First-principles data

| Crystal | Space group | System | Method | Remark | Result |
|---|---|---|---|---|---|
| AgSr8 | I4/mmm | - | r2SCAN+rVV10+SOC | - | D(E) averaged from about 0.2 eV below to about 0.2 eV above EF 1.046 states/eV per atom |
| NiRuWSi3 | R3m | (11-20) surface plane, 7.8 Å thin film | r2SCAN+rVV10 | - | D(E) averaged from about 0.2 eV below to about 0.2 eV above EF 0.412 states/eV per atom |
| TiHfSi2O8 | Pm | N_O defect (site 8 of 8), substituted fraction x = 1/32 | DFT-HSE06 | - | substitutional energy 4.64 eV |
| Cu5Ni5Sc2 | Pmmm | Hf_Sc defect (next to 10 Cu and 8 Ni), substituted fraction x = 1/4 | SCAN+rVV10 | doubtful: it includes the strain energy of another functional's geometry | substitutional energy 0.44 eV |
| LiMoOsAl | F-43m | - | DFT-r2SCAN | - | D(E) averaged from about 0.4 eV below to about 0.4 eV above EF 0.180 states/eV per atom |
| TeSe2 | C2 | - | r2SCAN+D3(BJ)+SOC | - | cell volume per atom 29.1 Å^3/atom |
| Sc4CPb2 | I4/mmm | - | PET-OMat-S (machine-learned potential) | - | cell volume per atom 21.9 Å^3/atom |
| Hf3ZrRu4 | Pmmm | - | DFT-r2SCAN | - | D(E) averaged from about 0.4 eV below to about 0.4 eV above EF 0.249 states/eV per atom |